Q: What does DFT-r2SCAN give for AlB4N5 (I-4m2, no. 119) (-1% biaxial strain in the (100) plane)?
A: The reciprocal of the direction-averaged inverse hole effective mass is 0.944 m₀, the E_strain is 4.066 meV atom⁻¹ and the average in-plane stress (tensile positive) is -9.318 GPa.

Task: estimate the PET-OMat-S (machine-learned potential) result for SrPtCu4 (P-6m2).
Answer: single-crystal elastic constant C44 45.70 GPa, ν_VRH 0.322, longitudinal wave velocity of the polycrystalline aggregate 4.106 km/s, polycrystalline shear wave velocity 2.104 km/s and Debye temperature (elastic) 274.8 K

Task: estimate the DFT-r2SCAN result for NiRh3Co4 (P4mm, no. 99) (-2.25% uniaxial strain along [110]).
Answer: net magnetization 1.3 Bohr magnetons per atom

Q: What does DFT (LDA) give for Ag2CuAsSe4 (Fmm2, no. 42) (remark: doubtful: it includes the strain energy of another functional's geometry)?
A: The ΔE vs. I-4 order is 22.65 meV atom⁻¹.

Task: estimate the DFT-PBEsol result for Au2SnSb (Imma, no. 74).
Answer: E_f -0.1 eV/atom

Q: What does rMS-RPBEl give for Zr8Cu2GaPd (P422, no. 89)?
A: The N(E) within ~0.4 eV of E_F is 1.229 states/eV per atom.

Q: What does TPSS give for Ba2PbTe3 (P-3m1, no. 164) (+1% biaxial strain in the (0001) plane)?
A: The m_e* is 0.27 m₀.

Q: What does MACE-MPA-0 (machine-learned potential) give for Zr4MoN5 (R-3m, no. 166)?
A: The single-crystal elastic constant C44 is 129.0 GPa, the ν_VRH is 0.315, the longitudinal wave velocity of the polycrystalline aggregate is 7.095 km/s, the polycrystalline shear wave velocity is 3.687 km/s and the Debye temperature (elastic) is 537.8 K.